First-principles data

| formula | system | functional | remark | result |
|---|---|---|---|---|
| amorphous In-Ga-Zn oxide (In:Ga:Zn = 5:1:6) | O atom (neighbours Zn at 1.91 Å (which has 3 O), In at 2.14 Å (6 O), In at 2.20 Å (6 O); 2.99 Å from the defect) at an O vacancy holding one H (charge 0; as H on metal; the missing O was bonded to 1 In, 1 Ga and 1 Zn; nearest metals Zn at 1.7 Å, Ga at 1.8 Å, In at 2.3 Å, Zn at 3.4 Å and Zn at 3.5 Å) | HSE06 on r2SCAN geometries | a learned potential made the glass; it may ionize in a larger cell; this form is never the stable one in HSE06 | s-projected atomic spin population (PAW sphere) 0.006 electrons; p-projected spin density integrated over the atomic PAW sphere 0.059 electrons |
| amorphous multicomponent oxide with In, Ga and Zn cations in a mole ratio of 2:3:1 | O atom (neighbours Ga at 1.89 Å (which has 4 O), Ga at 2.03 Å (5 O), Zn at 2.10 Å (4 O), In at 2.41 Å (4 O); 2.1 Å from the defect) at an O vacancy (charge +1; the missing O was bonded to 1 In and 2 Ga; nearest metals In at 1.4 Å, Ga at 2.0 Å, Ga at 2.4 Å, In at 3.3 Å and Zn at 3.5 Å) | LAK on r2SCAN geometries | a learned potential made the glass; this form is never the stable one in HSE06 | s-projected atomic spin population (PAW sphere) 0.007 electrons; p-projected spin density integrated over the atomic PAW sphere 0.089 electrons |
| amorphous multicomponent oxide with In, Ga and Zn cations in a mole ratio of 4:2:3 | H atom (neighbours Zn at 1.68 Å (which has 3 O), Zn at 1.70 Å (3 O); nearest O at 2.69 and 2.73 Å) at an O vacancy holding one H (charge 0; as H on metal; the missing O was bonded to 1 In, 1 Ga and 2 Zn; nearest metals Zn at 1.8 Å, Ga at 1.9 Å, Zn at 2.1 Å, In at 2.6 Å and Zn at 3.3 Å) | LAK on r2SCAN geometries | a learned potential made the glass; it may ionize in a larger cell; this form is never the stable one in HSE06 | s-projected atomic spin population (PAW sphere) 0.025 electrons |
| amorphous multicomponent oxide with In, Ga and Zn cations in a mole ratio of 1:1:2 | O atom (neighbours Ga at 1.87 Å (which has 4 O), Zn at 1.94 Å (3 O), Zn at 2.11 Å (4 O), In at 2.26 Å (5 O); 2.51 Å from the defect) at an O vacancy with one H 2.1 Å away (charge 0; as H on metal; the missing O was bonded to 1 In, 1 Ga and 2 Zn; the metals nearest to the vacant site are Zn at 1.6 Å, Zn at 1.9 Å, In at 2.2 Å, Ga at 3.0 Å and Ga at 3.5 Å) | DFT-r2SCAN | a learned potential made the glass; it may ionize in a larger cell; this form is never the stable one in HSE06 | s-projected atomic spin population (PAW sphere) 0.003 electrons; p-projected spin density integrated over the atomic PAW sphere 0.025 electrons |
| low-density non-crystalline InGaZnO4 (mass density 5.53 g/cm³) | In atom (neighbours O at 2.09, 2.13, 2.16, 2.23, 2.26 and 2.51 Å; nearest metal Ga at 3.12 Å; 3.73 Å from the defect) at an O vacancy holding one H (charge 0; as H on metal; the missing O was bonded to 1 In, 1 Ga and 1 Zn; nearest metals Ga at 1.7 Å, Zn at 2.2 Å, In at 2.6 Å, Zn at 3.1 Å and Zn at 3.5 Å) | HSE06 on r2SCAN geometries | a learned potential made the glass; this form is never the stable one in HSE06 | s-projected atomic spin population (PAW sphere) 0.002 electrons; p-projected spin density integrated over the atomic PAW sphere 0.000 electrons; d-projected spin population within the atomic PAW sphere 0.000 electrons |
| amorphous InGaO_x (In/Ga = 1/1) | In atom (neighbours O at 2.10, 2.13, 2.14, 2.15 and 2.25 Å; nearest metal In at 3.17 Å; 7.23 Å from the defect) at an O vacancy holding one H (charge 0; as H on metal; the missing O was bonded to 2 In and 1 Ga; nearest metals Ga at 2.0 Å, In at 2.0 Å, In at 2.1 Å, In at 3.7 Å and Ga at 3.7 Å) | DFT-r2SCAN | a learned potential made the glass; it may ionize in a larger cell; this form is never the stable one in HSE06 | s-projected atomic spin population (PAW sphere) 0.004 electrons; p-projected spin density integrated over the atomic PAW sphere 0.000 electrons; d-projected spin population within the atomic PAW sphere 0.000 electrons |
| amorphous In-Ga oxide (In:Ga = 1:2) | O atom (neighbours Ga at 1.84 Å (which has 4 O), Ga at 1.91 Å (5 O), Ga at 1.93 Å (3 O); 2.57 Å from the defect) at an O vacancy with one H 2.4 Å away (charge 0; as H on metal; the missing O was bonded to 2 In and 1 Ga; the metals nearest to the vacant site are Ga at 1.7 Å, In at 2.0 Å, In at 2.6 Å, In at 3.1 Å and Ga at 3.5 Å) | DFT-r2SCAN | a learned potential made the glass; this form is never the stable one in HSE06 | s-projected atomic spin population (PAW sphere) 0.007 electrons; p-projected spin density integrated over the atomic PAW sphere 0.046 electrons |
| amorphous multicomponent oxide with In, Ga and Zn cations in a mole ratio of 1:3:2 | Ga atom (neighbours O at 1.78, 1.82 and 1.83 Å; nearest metal Zn at 2.65 Å; 1.9 Å from the defect) at an O vacancy with one H 4.2 Å away (charge 0; as H on metal; the missing O was bonded to 2 In and 1 Ga; the metals nearest to the vacant site are Ga at 1.9 Å, Zn at 1.9 Å, Zn at 2.3 Å, In at 3.1 Å and Ga at 3.8 Å) | HSE06 on r2SCAN geometries | a learned potential made the glass; this form is never the stable one in HSE06 | s-projected atomic spin population (PAW sphere) 0.034 electrons; p-projected spin density integrated over the atomic PAW sphere 0.055 electrons; d-projected spin population within the atomic PAW sphere 0.018 electrons |
| amorphous multicomponent oxide with In, Ga and Zn cations in a mole ratio of 1:3:6 | Zn atom (neighbours O at 1.90 and 1.92 Å; H at 1.75 Å; nearest metal Zn at 2.69 Å; 1.54 Å from the defect) at an O vacancy holding one H (charge 0; as H on metal; the missing O was bonded to 1 Ga and 3 Zn; nearest metals Zn at 1.5 Å, Zn at 1.9 Å, Zn at 2.3 Å, Ga at 2.5 Å and In at 3.6 Å) | HSE06 on r2SCAN geometries | a learned potential made the glass; it may ionize in a larger cell; this form is never the stable one in HSE06 | s-projected atomic spin population (PAW sphere) 0.059 electrons; p-projected spin density integrated over the atomic PAW sphere 0.062 electrons; d-projected spin population within the atomic PAW sphere 0.009 electrons |
| amorphous Ga-Zn oxide (Ga:Zn = 5:1) | O atom (neighbours Ga at 1.81 Å (which has 3 O), Ga at 1.96 Å (4 O), Zn at 2.11 Å (6 O); 2.78 Å from the defect) at an O vacancy (charge +1; the missing O was bonded to 3 Ga; nearest metals Ga at 1.5 Å, Ga at 1.7 Å, Ga at 3.0 Å, Ga at 3.2 Å and Ga at 3.6 Å) | DFT-r2SCAN | a learned potential made the glass; this form is never the stable one in HSE06 | s-projected atomic spin population (PAW sphere) 0.005 electrons; p-projected spin density integrated over the atomic PAW sphere 0.059 electrons |
| amorphous GaZnO_x (Ga/Zn = 1/2) | O atom (neighbours Ga at 1.90 Å (which has 4 O), Zn at 2.04 Å (4 O), Ga at 2.08 Å (5 O), Zn at 2.09 Å (3 O); 2.98 Å from the defect) at an O vacancy holding one H (charge 0; as H on metal; the missing O was bonded to 4 Zn; nearest metals Zn at 1.5 Å, Zn at 1.6 Å, Zn at 1.8 Å, Zn at 2.4 Å and Zn at 3.5 Å) | LAK on r2SCAN geometries | a learned potential made the glass; this form is never the stable one in HSE06 | s-projected atomic spin population (PAW sphere) 0.006 electrons; p-projected spin density integrated over the atomic PAW sphere 0.046 electrons |
| non-crystalline Ga2O3 | O atom (neighbours Ga at 1.84 Å (which has 4 O), Ga at 1.86 Å (4 O), Ga at 1.89 Å (4 O); 3.93 Å from the defect) at an O vacancy holding one H (charge 0; as H on metal; the missing O was bonded to 3 Ga; nearest metals Ga at 1.5 Å, Ga at 2.0 Å, Ga at 3.0 Å, Ga at 3.2 Å and Ga at 3.3 Å) | LAK on r2SCAN geometries | a learned potential made the glass; this form is never the stable one in HSE06 | s-projected atomic spin population (PAW sphere) 0.009 electrons; p-projected spin density integrated over the atomic PAW sphere 0.071 electrons |